Q: What does HISS give for an interstitial H atom near the interface of Al2O3 with GaN(0001) (z = 4.6 Å into the a-Al2O3 from interface 2, GaN N face (000-1) against amorphous Al2O3, coordination 1 O (q = +1) and 1 Al (q = -1)) (remark: one site in one model; its depth differs with its charge; the same calculation in HSE06 missed its lab check)?
A: The effective correlation energy U_eff at charge state 0 is -3.61 eV.

Task: estimate the r2SCAN meta-GGA result for interstitial F atom at a coherent twin interface on the (10-11) plane of ruthenium (P63/mmc, hexagonal) (remark: not checked against measurements).
Answer: segregation energy for the most stable site in the planar fault, with negative values meaning binding -1.297 eV

Task: estimate the r2SCAN-D4//ωB97X-D3(BJ) result for the gas-phase dissociation Ru(CO)2(NH3) → Ru(CO)2 + NH3 (remark: not checked against measurements).
Answer: bond dissociation energy at 0 K 1.46 eV

Task: estimate the r2SCAN meta-GGA result for the Σ21 (541)[-111] symmetric tilt grain boundary in bcc Fe (remark: not checked against measurements).
Answer: bulk work of separation W_sep for the same planes as the GB 5.21 J/m2

Q: What does PBE0-D3(BJ)//ωB97X-D3(BJ) give for fragmentation of a free SnBr molecule into Sn⁺ + Br⁻ by inelastic electron scattering (remark: not checked against measurements)?
A: The thermochemical reaction threshold ΔE(0 K) is 7.30 eV.

Task: estimate the r2SCAN+rVV10 result for the reaction Si-O + NH3 → Si-NH2 + H-O of one molecule with one Si-O bond in fluorinated silica glass (SiOF) at 7 at.% F (simulated as Si36F8O68) (one bond chosen as representative, 1.62 Å long, coordination 4 O at the attacked Si and 2 Si at the leaving O, angle at that O 141°) (remark: this method missed its lab check on reaction energies; the glass is a bond-switching model).
Answer: E(product) − E(empty glass) − E(free molecule) 0.71 eV

Task: estimate the a mean-field microkinetic model on r2SCAN+rVV10//rev-vdW-DF2 (worse than guessing on published processes) result for RhAl film growth from [RhCl(CO)2]2–AlI3–H2 thermal ALD cycles on RhAl(110) terminated by both aluminum and rhodium (doses: 10 Pa for 2 s then 100 Pa for 10 s then 100 Pa for 10 s, with 5 s purges) (remark: this model missed its lab check; growth from the precursor alone may be false; the model has no sink for the precursor's carbon, so any that stays limits growth; self-limited growth, off the film's composition, with solid Al2O3 favoured).
Answer: net growth per cycle (GPC) of Al at 100 °C 0.00 atoms/nm² and net growth per cycle (GPC) of Rh at 100 °C 1.7 atoms/nm²

Task: estimate the HSE06 ΔSCF on r2SCAN+rVV10 geometries result for a surface Si atom (bonded to 3 Si, and to Cl of the adsorbate; 0.3 Å below the adsorbate-free surface's top heavy atom) beside the adsorbed product of the step HfCl4 → HfCl3* + Cl* on clean (100) surface of silicon with p(2×2) ordering of buckled dimers (areal coverage of 0.85 per square nanometer) (remark: its lab check passed, but had no case like this; the product may have lower forms).
Answer: E_B(Si 2p3/2) (adsorbate-free surface E_vac = 0, calibrated to one experimental line) 105.29 eV and E_B(Si 2p3/2) − E_B(substrate Si 2p3/2) 1.00 eV

Q: What does CCSD(T)//ωB97X-D3(BJ) give for the gas-phase atomization of YI to Y + I (remark: not checked against measurements; includes a large, rough spin-orbit shift; an atom's spin-orbit lowering may be too small)?
A: The bond dissociation energy at 0 K is 3.67 eV.

Task: estimate the ωB97M-V/C-PCM//B3LYP-D4 with no outer waters result for the reaction [Al(H2O)6]³⁺ + H3SiO4⁻ ⇌ [Al(H3SiO4)(H2O)5]²⁺ + H2O in aqueous solution (ligand, in any protonation state: silicate) (remark: the same calculation in ωB97M-V/SMD missed its lab check).
Answer: log₁₀ K_bind (25 °C) 30.3

Task: estimate the r2SCAN-D4/SMD//B3LYP-D4 result for Si–Si bond cleavage in the SiGeSn cluster model Si(SiH3)(SnH3)(OH)-SiH3 by HF2⁻ in aqueous solution (3 extra explicit H2O, [etchant] = 1 M, associative pathway) (remark: this method missed its lab check).
Answer: Gibbs free energy of association of the separated reactants into the reactant complex at 25 °C 11.9 kJ/mol, activation free energy from the separated reactants to the first transition state (Si–F bond formation) at 25 °C 51.0 kJ/mol, free energy of the adduct intermediate relative to the isolated reactants at 25 °C 21.9 kJ/mol, relative Gibbs energy of TS2 at 25 °C (Si-Si bond cleavage and 2 H transfers, separated reactants = 0) 89.7 kJ/mol and relative Gibbs energy of the post-reaction complex (25 °C, separated reactants as zero) -75.7 kJ/mol

Task: estimate the HSE06 on r2SCAN geometries result for an In atom (bonded to 6 O at 2.12 to 2.35 Å) in amorphous In-Ga-Zn oxide (In:Ga:Zn = 1:1:2) (defect-free, quenched sample 6) (remark: such values missed their lab check, which had only other elements; a learned potential made the glass).
Answer: ¹¹⁵In nuclear quadrupole coupling constant (C_Q) -235 MHz

Q: What does ωB97M-V/C-PCM//B3LYP-D4 give for the H3PO4-aided reaction of Si(NHSiH3)2(NH2)-NHSiH3 (SiN cluster model) with liquid water to break the Si-N bond (3 additional explicit waters, etchant concentration 1 mol/L, associative mechanism, alternative to the lowest-energy path located) (remark: this method missed its lab check; ωB97M-V's Si-N barriers are far below those from measured etch rates)?
A: The maximum Gibbs energy rise from the reactants or any minimum to a later transition state at 25 °C is 55.1 kJ/mol.

Q: What does r2SCAN+rVV10 give for adsorbed N2O on β-Si3N4(0001) terminated with 6.0 F plus 6.0 NH per nm² (undissociated, 0.67 molecules/nm²)?
A: The shortest adsorbate-surface O(ads)···H(surf) contact (non-bonded) is 2.32 Å, the largest-magnitude change in N-O bond length on adsorption (signed) is 0.003 Å and the largest change in nitrogen-nitrogen bond length on adsorption is -0.002 Å.

Q: What does r2SCAN (VASP) give for substitutional Zr on the Al site at the (111) intrinsic stacking fault in aluminum nitride (F-43m, cubic) (charge q = +1, vs. the same site in the bulk on the polar fault's lower-energy side) (remark: not checked against measurements; uncertain by about 0.02 eV from the potential step across the fault)?
A: The E_seg (hexagonal stacking, 0.3 Å from the fault midplane toward the cation face) is 0.188 eV, the relative defect energy ΔE at a hexagonal (h) site 2.2 Å from the fault mid-plane towards the anion-polar face is 0.492 eV, the relative energy of the site with local cubic stacking 2.8 Å from the fault midplane on the cation-face side is -0.063 eV, the site energy at 4.7 Å from the fault center toward the anion face (cubic stacking) is 0.508 eV and the site energy at 12.3 Å from the fault center toward the anion face (cubic stacking) is 0.516 eV.

Q: What does r2SCAN (VASP) give for substitutional Ca on the Ga site at the (111) intrinsic stacking fault in gallium arsenide (F-43m, cubic) (net charge -1 e) (remark: not checked against measurements; uncertain by about 0.005 eV from the potential step across the fault)?
A: The dopant segregation energy at the site closest to the fault plane, taken from the side of the polar fault with the lower dopant energy, negative values meaning segregation is favored is -0.183 eV.

Task: estimate the r2SCAN+rVV10 result for the reaction Zn* + CO(g) → Zn(CO)* at a top Zn atom (originally bonded to 4 F and 1 O) on surface-fluorinated wurtzite ZnO(10-10), θ(F) = 11.9 nm⁻² (1.34 nm^2 surface supercell) (remark: not checked against measurements; the surface is metastable, as it has a lower form).
Answer: reaction energy ΔE for taking up the ligand -0.35 eV

Task: estimate the HSE06 on r2SCAN geometries result for a Ga atom (bonded to 5 O; 3.35 Å from the defect) at an O vacancy (charge +2; the missing O was bonded to 1 In and 2 Ga; nearest metals Ga at 1.7 Å, Ga at 2.1 Å, In at 2.8 Å, Zn at 3.0 Å and Ga at 3.4 Å) in amorphous multicomponent oxide with In, Ga and Zn cations in a mole ratio of 1:4:1 (remark: such values missed their lab check; a learned potential made the glass).
Answer: gallium-71 quadrupolar coupling C_Q -9.6 MHz

Task: estimate the RPBE result for a single ruthenium adatom on Co(0001) whose surface layer is a quarter Pd (remark: the added element's arrangement is assumed).
Answer: minimum adatom–Co distance in the ground-state adsorption geometry 2.38 Å, adsorption height at the most stable site, measured from the clean surface's topmost atom 1.49 Å, net Bader charge at the lowest-energy adsorption site -0.08 e and Hirshfeld spin moment (absolute value) of the adsorbed atom at its global-minimum adsorption site 1.97 μ_B

Task: estimate the ωB97M-V/SMD//B3LYP-D4 result for the fourth transition state in the aqueous cleavage of the Si-O bond of SiF3-OSi(OH)3 (a cluster model of SiO2) by HF (3 further explicit waters, etchant at 1 mol/L, associative path; at this point: Si-O breaks).
Answer: Si–O(leaving group) Wiberg bond index 0.03, net atomic charge of the silicon centre from intrinsic atomic orbitals 2.07 e and IAO-derived partial atomic charge on the O being displaced -0.90 e

Task: estimate the scalar-relativistic LDA result for an isolated neutral Se–W atom pair (lowest-lying state found, measured from the free-atom dissociation limit) (remark: not checked against measurements).
Answer: interatomic potential at 0.35 Å 8603.4 eV, interatomic potential at 0.4 Å 5857.5 eV, interatomic potential at 0.45 Å 4123.8 eV, interatomic potential at 0.5 Å 2960.1 eV, interatomic potential at 0.6 Å 1546.4 eV and interatomic potential at 0.7 Å 853.5 eV

Task: estimate the PBEsol on HSE06 geometries result for a Si self-interstitial in 4H-silicon carbide (4H polytype, charge +3, spin 1/2, about C3v symmetry, nucleus: C with 4 Si at 1.88 to 1.90 Å, 4.47 Å from the atom with the most spin) (remark: this charge is never the stable one).
Answer: A_iso(¹³C) 7.43 MHz, dipolar ¹³C hyperfine coupling constant T (A∥ = a_iso + 2T) 0.34 MHz and site spin magnetisation (Voronoi-cell integration) 0.002 electrons

Task: estimate the r2SCAN+rVV10//rev-vdW-DF2 result for the reaction MoI2* + H* → MoI* + HI* on Si-terminated hexagonal MoSi2(10-11) (remark: this method puts whole depositions too far uphill).
Answer: reaction energy for separately adsorbed reactants and products 1.63 eV

Task: estimate the r2SCAN meta-GGA result for an O atom (bonded to 1 In and 2 Ga; 2.89 Å from the defect) at interstitial H (charge +1; as a hydroxyl; nearest metals Ga at 2.3 Å, Ga at 2.3 Å, Ga at 2.5 Å, Ga at 2.9 Å and In at 3.2 Å) in amorphous In-Ga-O with In:Ga = 1:1 (remark: not checked against measurements; a learned potential made the glass; without the cell's charged background, about 0.2 eV higher per unit of positive charge; with the core hole its sign may differ).
Answer: O 1s XPS binding energy shift (initial-state approximation) referenced to the mean of all O sites in the defect-free film 0.07 eV and initial-state chemical shift of the O 1s XPS binding energy from the same atom's defect-free value 0.76 eV